Ca-doped GaN in the planar-constrained layered hexagonal phase (12.5% cation substitution, compensating vacancies at 4.17% of N sites), fully relaxed, single Ga<sub>42</sub>Ca<sub>6</sub>N<sub>46</sub> SQS by DFT-LDA (remark: not checked against measurements) => relative energy (wurtzite phase = 0) 329.4 meV per formula unit